DFT results

compound; symmetry; system; method; result
ScB2N3; P63/m, no. 176; with the lattice vectors of AlB2N3; vdW-DF3-opt2; harmonic mean of the directional hole effective masses 1.755 m₀
CaTiNb2O8; I-4m2, no. 119; with the lattice vectors of CaZrNb2O8; DFT-PBEsol; 50th-percentile optical transition energy 5.861 eV
barium molybdate; I41/a, no. 88; pressurized to 16 GPa; DFT-r2SCAN; "modulus of rigidity (Hill average) 20.32 GPa; E_Hill 57.86 GPa; C11 170.7 GPa; C12 150.4 GPa; C13 101.1 GPa"
Mo3Al4; I4/mmm, no. 139; -; DFT-r2SCAN; bulk modulus B 165 GPa